DFT results

formula  symmetry  theory  result
IrLa$_{3}$O$_{7}$  #63  r2SCAN+rVV10  net moment 0.0 μB per atom
V2CrBC2  Cmcm  DFT-r2SCAN  energy of formation -0.5 eV per atom